Computed values

r²SCAN+D3(BJ) predicts that a neutral Se vacancy (site 3 of 3) in monoclinic Sc₆SnSe₅ (scandium tin selenide) (C2/m) (36-atom cell) has a density of states within about 0.4 eV of the Fermi level of 0.532 states/eV per atom.

DFT (PBEsol) gives a Ge-for-Co substitution in L12 Co₃V (1 in 24) a density of states within about 0.4 eV of the Fermi level of 0.927 states/eV per atom.

r²SCAN+D3(BJ) predicts that a Sb-for-Mo substitution (next to 3 S and 3 Se) in hexagonal Mo₃NbS₄Se₄ (P-6m2) (16.7% Sb) has a density of states within about 0.4 eV of the Fermi level of 0.251 states/eV per atom.

DFT (PBEsol) gives a Mg-for-Cu substitution in infinite-layer CuCaO₂ (12.5% Mg) a density of states within about 0.4 eV of the Fermi level of 0.163 states/eV per atom.